Relaxed structures from a DFT study of W on Si's site at the Si core of the 90° Shockley partial in SiC (F-43m)

They can include metastable forms and reference structures, such as a clean host or a free molecule. Learned potentials proposed many of the starting structures, and made any amorphous part.

The defect in the dipole's cell (C288Si287W), relaxed in r2SCAN:
576
Lattice="15.0888 -15.1411 0.0158 16.9147 15.1411 -0.0209 0 0 12.3218" pbc="T T T"
C 15.709 -12.925 0.014
Si 17.454 -12.277 0.019
C 12.056 -10.421 0.013
C 17.393 -10.39 0.011
Si 13.837 -9.781 0.012
C 8.445 -7.893 0.018
C 13.825 -7.886 0.007
Si 15.608 -7.253 0.007
C 15.645 -5.362 0.004
C 20.928 -5.373 0.005
Si 22.702 -4.782 0.022
Si 6.614 -4.707 0.013
Si 17.432 -4.729 0.002
C 22.755 -2.897 0.023
C 27.85 -2.917 0.008
C 6.569 -2.809 0.011
Si 2.892 -2.189 0.017
Si 14.029 -2.2 0
C 2.629 -0.301 0.039
C 14.274 -0.315 -0.001
Si 0.819 0.324 0.008
C 16.267 2.212 -0.004
C 27.269 2.154 0.007
Si 18.071 2.843 -0.007
Si 29.045 2.825 -0.004
Si 12.796 2.888 -0.005
C 18.149 4.734 0
C 23.547 4.678 0.03
C 12.856 4.758 0.003
Si 25.352 5.323 0.006
Si 14.621 5.374 0.001
Si 19.947 5.354 0.005
C 9.341 7.247 -0.003
C 14.635 7.254 0.005
C 19.968 7.254 0.003
Si 11.105 7.854 0.02
Si 16.401 7.888 0
Si 21.759 7.885 0.008
C 11.085 9.717 0.047
C 16.369 9.776 -0.003
C 21.741 9.79 -0.001
Si 12.831 10.355 0.006
Si 18.135 10.412 -0.005
C 18.045 12.303 -0.011
Si 14.476 12.907 -0.015
Si 6.078 0.52 0.116
Si 10.783 0.489 0.103
Si 23.542 2.753 0.066
Si 24.526 -2.323 0.171
C 25.059 -0.5 0.608
W 8.468 0.342 1.196
C 26.594 -0.495 1.318
C 13.054 -12.938 1.55
C 20.021 -10.335 1.545
C 11.134 -7.899 1.549
C 16.491 -7.881 1.547
C 21.775 -7.87 1.539
Si 12.932 -7.259 1.549
Si 23.548 -7.288 1.55
Si 18.26 -7.242 1.546
C 12.969 -5.358 1.546
C 18.292 -5.362 1.543
Si 9.375 -4.697 1.519
Si 14.773 -4.73 1.545
Si 20.067 -4.747 1.545
C 20.15 -2.864 1.539
C 9.424 -2.775 1.469
C 14.878 -2.838 1.544
Si 11.325 -2.16 1.52
Si 16.693 -2.202 1.537
C 22.171 -0.38 1.489
C 16.927 -0.317 1.521
Si 13.454 0.333 1.539
Si 18.754 0.313 1.496
Si 30.179 0.31 1.514
C 3.249 2.24 1.546
C 13.628 2.22 1.534
C 18.954 2.2 1.526
C 8.416 2.389 1.492
Si 15.41 2.85 1.536
Si 20.79 2.804 1.533
Si 4.956 2.949 1.539
Si 10.178 2.939 1.526
C 15.489 4.737 1.54
C 20.843 4.708 1.543
C 26.244 4.659 1.541
C 10.219 4.799 1.538
Si 6.694 5.416 1.512
Si 11.984 5.382 1.543
Si 17.27 5.368 1.54
C 17.291 7.26 1.541
Si 13.749 7.874 1.547
Si 19.073 7.892 1.541
C 13.719 9.751 1.549
C 19.048 9.789 1.538
Si 15.468 10.396 1.538
Si 20.83 10.433 1.538
C 15.379 12.281 1.526
Si 17.118 12.931 1.526
C 16.896 14.822 1.523
Si 14.814 -12.296 1.555
C 14.739 -10.407 1.552
Si 11.133 -9.813 1.554
Si 16.505 -9.767 1.552
Si 7.546 -7.244 1.561
C 23.544 -5.44 1.558
C 7.554 -5.314 1.552
Si 25.295 -4.836 1.625
C 3.847 -2.808 1.556
Si 21.925 -2.27 1.553
Si 26.969 -2.33 1.556
Si 5.643 -2.136 1.568
C 11.68 -0.292 1.553
C 5.326 -0.248 1.63
Si 3.474 0.355 1.574
Si 26.269 2.722 1.554
Si 22.652 5.324 1.568
C 11.991 7.246 1.556
C 22.667 7.246 1.551
C 25.267 -2.994 1.716
C 24.383 2.105 1.658
Si 23.92 0.231 1.869
Si 8.594 -2.148 3.046
C 9.12 -0.35 3.038
C 29.284 -0.338 3.014
Si 21.338 0.269 3.017
Si 27.405 0.262 2.965
Si 7.554 2.981 3.031
C 15.712 -12.926 3.096
Si 17.457 -12.279 3.103
C 12.052 -10.429 3.091
C 17.392 -10.396 3.094
Si 13.835 -9.785 3.09
Si 19.143 -9.742 3.092
C 8.444 -7.894 3.099
C 13.825 -7.89 3.087
C 19.128 -7.874 3.088
Si 15.608 -7.255 3.086
Si 20.894 -7.265 3.083
Si 10.241 -7.247 3.087
C 15.647 -5.365 3.083
C 20.904 -5.409 3.085
C 10.264 -5.324 3.078
Si 22.671 -4.842 3.092
Si 6.653 -4.651 3.099
Si 12.083 -4.71 3.084
Si 17.431 -4.73 3.082
C 22.678 -3.016 3.089
C 27.853 -2.903 3.103
C 12.162 -2.808 3.087
C 17.535 -2.844 3.077
C 6.649 -2.685 3.103
Si 2.88 -2.196 3.091
Si 14.018 -2.193 3.083
Si 19.325 -2.22 3.076
C 2.628 -0.304 3.097
C 14.268 -0.308 3.091
C 19.543 -0.332 3.054
Si 0.825 0.324 3.078
Si 16.087 0.325 3.074
Si 10.854 0.355 3.084
C 11.006 2.241 3.062
C 16.274 2.213 3.072
C 21.654 2.156 3.096
C 27.244 2.159 3.067
C 5.805 2.367 3.081
Si 18.078 2.841 3.07
Si 29.034 2.814 3.063
Si 12.778 2.857 3.074
C 12.843 4.737 3.082
C 18.154 4.735 3.077
C 23.544 4.677 3.13
C 7.571 4.828 3.057
Si 25.352 5.32 3.089
Si 9.341 5.405 3.072
Si 14.614 5.364 3.081
Si 19.953 5.356 3.082
C 14.63 7.246 3.085
C 9.339 7.259 3.082
C 19.976 7.262 3.081
Si 11.108 7.849 3.101
Si 16.397 7.883 3.081
Si 21.771 7.9 3.087
C 11.094 9.702 3.13
C 16.365 9.771 3.078
C 21.764 9.823 3.079
Si 12.831 10.359 3.095
Si 18.13 10.407 3.075
C 18.036 12.297 3.067
Si 14.471 12.916 3.058
Si 6.014 0.521 3.212
Si 23.531 2.754 3.186
Si 24.359 -2.347 3.268
C 23.845 -0.513 3.732
Si 8.12 0.505 4.297
C 22.304 -0.5 4.404
C 13.039 -12.943 4.626
Si 14.807 -12.302 4.633
C 14.734 -10.411 4.632
C 20.024 -10.353 4.639
Si 11.152 -9.791 4.631
Si 16.501 -9.77 4.632
C 11.144 -7.886 4.625
C 16.488 -7.884 4.628
C 21.774 -7.868 4.626
Si 12.937 -7.253 4.625
Si 23.547 -7.279 4.638
Si 7.545 -7.242 4.639
Si 18.256 -7.245 4.626
C 12.975 -5.357 4.619
C 18.287 -5.368 4.624
C 23.546 -5.424 4.645
C 7.551 -5.314 4.637
Si 20.061 -4.76 4.623
Si 9.37 -4.688 4.632
Si 14.776 -4.729 4.621
C 20.136 -2.888 4.62
C 3.814 -2.831 4.628
C 9.406 -2.773 4.635
C 14.884 -2.839 4.617
Si 21.908 -2.326 4.611
Si 26.964 -2.273 4.633
Si 5.583 -2.15 4.635
Si 11.295 -2.159 4.645
Si 16.695 -2.201 4.616
C 26.737 -0.382 4.55
C 16.928 -0.315 4.611
Si 13.433 0.339 4.639
Si 18.734 0.317 4.598
Si 30.157 0.306 4.575
C 3.249 2.233 4.631
C 13.631 2.222 4.616
C 18.942 2.206 4.614
C 8.426 2.325 4.557
Si 15.416 2.848 4.614
Si 20.77 2.819 4.62
Si 26.34 2.802 4.639
Si 4.969 2.92 4.633
Si 10.187 2.907 4.597
C 15.49 4.736 4.62
C 20.836 4.719 4.627
C 26.28 4.705 4.624
C 10.211 4.772 4.608
Si 6.692 5.416 4.604
Si 11.981 5.372 4.624
Si 17.271 5.365 4.619
C 11.987 7.238 4.638
C 17.29 7.256 4.62
C 22.664 7.253 4.632
Si 13.748 7.868 4.627
Si 19.07 7.886 4.621
C 13.72 9.742 4.628
C 19.041 9.78 4.616
Si 15.466 10.396 4.617
Si 20.819 10.42 4.617
C 15.376 12.286 4.604
Si 17.118 12.931 4.605
C 16.894 14.823 4.59
Si 25.303 -4.825 4.684
C 25.281 -2.973 4.741
C 5.181 -0.279 4.687
C 11.587 -0.271 4.682
Si 3.426 0.34 4.652
C 24.557 2.139 4.743
Si 22.645 5.336 4.65
Si 24.99 0.257 4.955
C 7.804 -0.295 5.98
Si 21.51 0.261 6.047
Si 8.323 -2.156 6.099
C 19.628 -0.334 6.1
C 29.368 -0.341 6.132
Si 16.09 0.325 6.147
Si 27.571 0.26 6.085
C 21.686 2.158 6.137
C 11.069 2.351 6.149
Si 7.581 2.94 6.111
C 7.574 4.795 6.133
Si 9.341 5.391 6.148
Si 14.477 12.906 6.146
C 15.707 -12.927 6.176
Si 17.454 -12.281 6.18
C 12.057 -10.424 6.172
C 17.391 -10.394 6.173
Si 13.837 -9.782 6.172
Si 19.142 -9.733 6.168
C 8.445 -7.89 6.179
C 13.825 -7.887 6.167
C 19.134 -7.861 6.166
Si 10.247 -7.257 6.166
Si 15.608 -7.252 6.167
Si 20.904 -7.245 6.165
C 15.646 -5.361 6.164
C 20.927 -5.373 6.168
C 10.281 -5.35 6.151
Si 22.701 -4.783 6.183
Si 6.604 -4.703 6.176
Si 12.095 -4.722 6.159
Si 17.432 -4.727 6.162
C 22.755 -2.897 6.185
C 27.851 -2.917 6.17
C 6.527 -2.811 6.174
C 12.2 -2.83 6.153
C 17.537 -2.839 6.158
Si 2.882 -2.196 6.178
Si 14.035 -2.197 6.157
Si 19.336 -2.216 6.151
C 2.625 -0.308 6.2
C 14.296 -0.313 6.156
Si 0.817 0.322 6.17
Si 6.044 0.364 6.197
C 16.273 2.213 6.156
C 27.269 2.153 6.168
C 5.867 2.261 6.155
Si 18.074 2.844 6.154
Si 23.542 2.754 6.227
Si 29.045 2.823 6.157
Si 12.821 2.901 6.157
C 18.151 4.735 6.161
C 23.548 4.679 6.191
C 12.865 4.767 6.164
Si 25.352 5.324 6.167
Si 14.627 5.379 6.162
Si 19.947 5.354 6.166
C 9.339 7.245 6.158
C 14.637 7.257 6.167
C 19.967 7.252 6.164
Si 11.104 7.853 6.18
Si 16.401 7.888 6.161
Si 21.756 7.884 6.17
C 11.084 9.716 6.208
C 16.367 9.775 6.158
C 21.734 9.786 6.16
Si 12.831 10.355 6.167
Si 18.132 10.409 6.156
C 18.038 12.299 6.15
Si 24.526 -2.323 6.332
Si 10.923 0.502 6.276
C 25.059 -0.501 6.769
Si 8.827 0.503 7.294
C 26.594 -0.495 7.479
C 9.421 -2.755 7.602
C 22.17 -0.38 7.649
C 8.445 2.314 7.63
C 13.054 -12.939 7.711
Si 14.814 -12.297 7.716
C 14.738 -10.408 7.712
C 20.025 -10.358 7.695
Si 11.134 -9.817 7.713
Si 16.503 -9.768 7.711
C 11.137 -7.906 7.704
C 16.49 -7.881 7.707
C 21.774 -7.876 7.7
Si 12.933 -7.261 7.707
Si 23.546 -7.29 7.711
Si 7.548 -7.239 7.722
Si 18.258 -7.24 7.705
C 12.973 -5.36 7.703
C 18.291 -5.36 7.703
C 23.543 -5.442 7.72
C 7.556 -5.306 7.71
Si 9.377 -4.682 7.665
Si 14.775 -4.729 7.704
Si 20.066 -4.746 7.706
C 20.149 -2.863 7.699
C 3.833 -2.814 7.723
C 14.882 -2.836 7.703
Si 21.925 -2.269 7.714
Si 26.969 -2.331 7.717
Si 11.345 -2.158 7.677
Si 16.696 -2.2 7.697
Si 5.618 -2.147 7.739
C 11.761 -0.302 7.731
C 16.931 -0.314 7.685
Si 3.482 0.346 7.735
Si 13.501 0.328 7.71
Si 18.756 0.314 7.658
Si 30.183 0.309 7.678
C 3.256 2.232 7.701
C 13.642 2.221 7.699
C 18.955 2.202 7.689
Si 26.269 2.721 7.715
Si 20.791 2.805 7.695
Si 4.974 2.913 7.684
Si 10.196 2.947 7.683
Si 15.42 2.851 7.699
C 15.492 4.738 7.702
C 20.844 4.709 7.705
C 26.245 4.658 7.701
C 10.216 4.797 7.698
Si 22.653 5.326 7.73
Si 6.692 5.409 7.671
Si 11.986 5.382 7.704
Si 17.272 5.369 7.702
C 11.989 7.245 7.717
C 22.668 7.249 7.712
C 17.291 7.26 7.702
Si 13.748 7.874 7.708
Si 19.072 7.891 7.703
C 13.718 9.75 7.71
C 19.045 9.787 7.699
Si 15.468 10.396 7.699
Si 20.826 10.429 7.7
C 15.379 12.281 7.688
Si 17.12 12.931 7.691
C 16.903 14.822 7.69
Si 25.294 -4.838 7.787
C 5.327 -0.258 7.788
C 24.382 2.105 7.819
C 25.266 -2.995 7.877
Si 23.919 0.231 8.03
C 9.123 -0.298 8.981
Si 27.406 0.262 9.126
Si 19.143 -9.742 9.24
C 13.825 -7.89 9.247
C 19.127 -7.874 9.242
Si 10.245 -7.255 9.238
Si 15.608 -7.254 9.247
Si 20.893 -7.264 9.241
C 15.646 -5.364 9.244
C 20.903 -5.408 9.245
C 10.274 -5.342 9.215
Si 12.089 -4.716 9.24
Si 17.431 -4.729 9.243
C 22.677 -3.016 9.25
C 12.177 -2.814 9.244
C 17.534 -2.843 9.239
Si 14.027 -2.193 9.244
Si 19.324 -2.219 9.237
Si 8.622 -2.128 9.174
C 19.543 -0.332 9.217
C 29.284 -0.338 9.176
Si 0.84 0.325 9.246
Si 10.873 0.341 9.231
Si 16.096 0.325 9.245
Si 21.338 0.27 9.179
C 11.005 2.235 9.218
C 16.277 2.213 9.238
C 27.245 2.159 9.228
C 5.809 2.365 9.24
Si 18.08 2.842 9.234
Si 29.034 2.814 9.225
Si 12.781 2.854 9.235
Si 7.566 2.954 9.178
C 12.842 4.735 9.243
C 18.156 4.736 9.239
C 7.575 4.807 9.204
Si 25.352 5.319 9.248
Si 9.339 5.402 9.234
Si 14.615 5.363 9.242
Si 19.954 5.358 9.244
C 14.63 7.246 9.246
C 9.337 7.255 9.243
C 19.978 7.265 9.242
Si 16.398 7.884 9.242
Si 21.774 7.904 9.248
C 16.366 9.772 9.24
C 21.77 9.829 9.239
Si 18.132 10.41 9.238
C 18.04 12.3 9.232
Si 14.471 12.915 9.22
C 15.715 -12.926 9.255
Si 17.461 -12.282 9.258
C 12.053 -10.43 9.252
C 17.393 -10.397 9.251
Si 13.834 -9.785 9.251
C 8.445 -7.896 9.257
Si 22.67 -4.842 9.252
Si 6.662 -4.643 9.258
C 27.853 -2.903 9.265
C 6.664 -2.669 9.259
Si 2.886 -2.194 9.261
C 2.656 -0.301 9.275
C 14.287 -0.308 9.269
C 21.655 2.157 9.258
Si 23.531 2.754 9.348
C 23.545 4.677 9.291
Si 11.107 7.848 9.263
C 11.093 9.7 9.291
Si 12.83 10.358 9.256
Si 24.359 -2.347 9.429
Si 6.014 0.516 9.371
C 23.845 -0.513 9.893
Si 8.128 0.496 10.282
C 22.304 -0.5 10.565
C 9.458 -2.829 10.732
C 26.737 -0.382 10.711
Si 30.159 0.307 10.735
C 8.409 2.304 10.717
C 13.04 -12.942 10.787
Si 14.809 -12.301 10.793
C 14.735 -10.41 10.793
C 20.02 -10.332 10.786
Si 11.152 -9.791 10.792
Si 16.502 -9.77 10.791
C 11.144 -7.886 10.784
C 16.488 -7.884 10.788
C 21.776 -7.867 10.78
Si 12.937 -7.254 10.786
Si 23.548 -7.278 10.799
Si 7.546 -7.245 10.798
Si 18.257 -7.246 10.784
C 12.974 -5.358 10.781
C 18.287 -5.368 10.784
C 23.546 -5.424 10.805
C 7.56 -5.318 10.792
Si 20.06 -4.76 10.783
Si 25.304 -4.825 10.845
Si 9.391 -4.72 10.76
Si 14.776 -4.73 10.783
C 20.136 -2.888 10.781
C 3.84 -2.813 10.793
C 14.884 -2.841 10.782
Si 21.907 -2.326 10.772
Si 26.964 -2.273 10.794
Si 11.309 -2.174 10.797
Si 16.696 -2.202 10.78
Si 5.622 -2.127 10.812
C 11.546 -0.277 10.848
C 16.931 -0.316 10.781
Si 13.413 0.337 10.805
Si 18.736 0.317 10.763
Si 3.465 0.35 10.837
C 3.249 2.239 10.789
C 13.621 2.219 10.78
C 18.942 2.206 10.778
Si 15.411 2.846 10.777
Si 20.771 2.819 10.782
Si 26.34 2.802 10.8
Si 10.173 2.898 10.758
Si 4.954 2.952 10.78
C 15.488 4.735 10.781
C 20.837 4.719 10.789
C 26.28 4.704 10.784
C 10.206 4.765 10.767
Si 22.645 5.336 10.811
Si 6.695 5.416 10.754
Si 11.976 5.367 10.785
Si 17.271 5.366 10.78
C 11.986 7.235 10.799
C 17.291 7.258 10.781
C 22.665 7.254 10.793
Si 13.747 7.866 10.788
Si 19.073 7.89 10.782
C 13.72 9.742 10.789
C 19.048 9.788 10.777
Si 15.467 10.396 10.778
Si 20.83 10.431 10.778
C 15.378 12.287 10.766
Si 17.12 12.933 10.768
C 16.897 14.824 10.752
C 25.281 -2.973 10.901
C 5.259 -0.244 10.911
C 24.557 2.139 10.904
Si 24.99 0.257 11.116
C 8.183 -0.501 11.84
Si 8.424 -2.283 12.214
Si 21.51 0.26 12.209
Si 27.57 0.261 12.244
Si 19.143 -9.725 12.328
C 19.135 -7.856 12.326
Si 10.246 -7.258 12.327
Si 20.906 -7.245 12.323
C 10.278 -5.352 12.313
Si 12.093 -4.724 12.322
C 12.194 -2.83 12.319
C 17.537 -2.841 12.321
Si 19.336 -2.217 12.313
C 19.63 -0.335 12.262
C 29.366 -0.341 12.29
Si 16.078 0.324 12.311
C 21.686 2.157 12.299
C 11.036 2.33 12.309
C 5.813 2.359 12.317
Si 7.559 2.953 12.278
C 7.574 4.811 12.284
Si 9.343 5.392 12.31
